DFT results

Ga2O3 in the amorphous phase, Ga atom (neighbours O at 1.91, 1.91, 1.93 and 2.00 Å; nearest metal Ga at 2.92 Å; 1.89 Å from the defect) with the most spin in its sphere at an O vacancy (charge +1; the missing O was bonded to 3 Ga; nearest metals Ga at 1.7 Å, Ga at 1.9 Å, Ga at 2.4 Å, Ga at 3.3 Å and Ga at 3.6 Å) | DFT (r2SCAN) (remark: not checked against measurements; a learned potential made the glass; this method's Ga and In couplings were 30 to 70% too small in two measured radicals; the isotropic part lacks core polarization; this form is never the stable one in HSE06) | ⁶⁹Ga isotropic HFC constant: 1145 MHz | ⁶⁹Ga hyperfine tensor eigenvalue closest to zero: 1108 MHz | intermediate-magnitude principal value of the ⁶⁹Ga hyperfine tensor: 1110 MHz | ⁶⁹Ga hyperfine tensor eigenvalue of greatest magnitude: 1217 MHz
amorphous InGaZnO4 (cooled at 270 K/ps), Ga atom (neighbours O at 1.78, 1.89, 2.00 and 2.02 Å; nearest metal Ga at 2.83 Å; 1.67 Å from the defect) at an O vacancy (charge +1; the missing O was bonded to 1 In and 2 Ga; nearest metals Ga at 1.5 Å, Ga at 1.7 Å, In at 2.4 Å, In at 3.4 Å and In at 3.7 Å) | HSE06 on r2SCAN geometries (remark: not checked against measurements; a learned potential made the glass; this method's Ga and In couplings were 30 to 70% too small in two measured radicals; the isotropic part lacks core polarization; this form is never the stable one in HSE06) | ⁶⁹Ga isotropic HFC constant: 749 MHz | ⁶⁹Ga hyperfine tensor eigenvalue closest to zero: 708 MHz | intermediate-magnitude principal value of the ⁶⁹Ga hyperfine tensor: 710 MHz | ⁶⁹Ga hyperfine tensor eigenvalue of greatest magnitude: 828 MHz